Simulation summary

| compound | symmetry | functional | elastic tensor component C44 [GPa] | VRH Poisson's ratio | longitudinal sound velocity vl (polycrystalline) [km/s] | aggregate shear-wave velocity VS [km/s] | θD^el [K] |
|---|---|---|---|---|---|---|---|
| Rh2Co4Pt | R3m | PET-OMat-S (machine-learned potential) | 82.93 | 0.287 | 5.379 | 2.942 | 417.9 |
| Nb4BSi | P4/mcc | MACE-MPA-0 (machine-learned potential) | 133.9 | 0.291 | 6.850 | 3.720 | 498.3 |